Simulation summary

initially bare Ag(111), after adsorbing 1.2 F per nm², 0.86 nm² cell; rev-vdW-DF2//r2SCAN+rVV10 (remark: r2SCAN+rVV10 missed its lab check on level shifts); work function Φ 5.08 eV; change in surface work function compared with the surface before modification 0.34 eV
clean Ru(10-10) surface after uptake of 2.2 N atoms/nm², surface unit cell of 0.92 nm²; rev-vdW-DF2//r2SCAN+rVV10 (remark: r2SCAN+rVV10 missed its lab check on level shifts; r2SCAN+rVV10's magnetism here may be an artefact); work function Φ 5.31 eV; change in surface work function compared with the surface before modification 0.30 eV
NbAs (space group I41md), free-standing 1.81 nm thick (112) film, 16 atomic layers, unlike faces with the top one Nb-terminated; r2SCAN meta-GGA (remark: this method missed its lab check on elements' work functions; magnetic here, unlike the bulk, perhaps spuriously; the density wasn't fully converged); WF (avg. of top and bottom faces) 4.14 eV
tetragonal copper dialuminide (space group I4/mcm, tetragonal), self-supporting film (orientation (110), thickness 0.99 nm), 9-atomic-layer slab with two Al-terminated surfaces, each cleaved 1.35 Å above the underlying Al layer, top side carrying an ordered Cl adlayer of 4.9 × 10¹⁴ atoms/cm²; RPBE on rescaled r2SCAN geometries (remark: this method missed its lab check on elements' work functions); WF (avg. of top and bottom faces) 4.38 eV
clean Mo(211) surface after uptake of 2.1 Br atoms/nm², surface unit cell of 0.97 nm²; r2SCAN+rVV10 (remark: its electronic state is in doubt; r2SCAN+rVV10's magnetism here may be an artefact; this method missed its lab check on level shifts); work function Φ 4.47 eV; change in surface work function compared with the surface before modification 0.27 eV
initially bare Rh(100), after adsorbing 10.5 F per nm², 1.15 nm² cell; RPBE//r2SCAN+rVV10 (remark: r2SCAN+rVV10 missed its lab check on level shifts); work function Φ 6.79 eV; change in surface work function compared with the surface before modification 1.87 eV
Ta2N (space group P-3m1), free-standing 0.65 nm diameter [0001] nanowire, 12 atoms per repeat, as Ta8N4; PBEsol on rescaled r2SCAN geometries (remark: this method missed its lab check on elements' work functions); work function 3.61 eV
Ir(111), with a quarter layer of O in fcc hollows (2×2), after adsorbing 15.7 F per nm², 1.02 nm² cell; r2SCAN+rVV10 (remark: a rebuilt layer, which a real surface needn't reach; this method missed its lab check on level shifts); work function Φ 8.34 eV; change in surface work function compared with the surface before modification 2.58 eV
cubic triniobium aluminide (space group Pm-3n, cubic), self-supporting film (orientation (100), thickness 1.5 nm), 11 atomic planes, Al/Nb termination top and bottom; r2SCAN meta-GGA (remark: this method missed its lab check on elements' work functions; magnetic here, unlike the bulk, perhaps spuriously); work function 4.20 eV
Ru2Al3 (space group I4/mmm), free-standing 1.09 nm diameter [110] nanowire, 30 atoms per repeat, as Al18Ru12; RPBE on rescaled r2SCAN geometries (remark: this method missed its lab check on elements' work functions); work function 4.02 eV
clean Au(100) surface after uptake of 5.9 Cl atoms/nm², surface unit cell of 1.34 nm²; rev-vdW-DF2//r2SCAN+rVV10 (remark: r2SCAN+rVV10 missed its lab check on level shifts); work function Φ 6.31 eV; change in surface work function compared with the surface before modification 1.00 eV
adlayer of NiCp on Al-terminated Ni2Al3(10-11), 1.93 nm² surface supercell; rev-vdW-DF2; work function Φ at 0.5 nm⁻² 3.70 eV; average net Bader charge on each adsorbate at 0.5 nm^-2 -1.77 e; work function Φ at 1.0 nm⁻² 3.60 eV; average net Bader charge on each adsorbate at 1.0 nm^-2 -1.78 e; work function Φ at 1.6 nm⁻² 3.53 eV; average net Bader charge on each adsorbate at 1.6 nm^-2 -1.78 e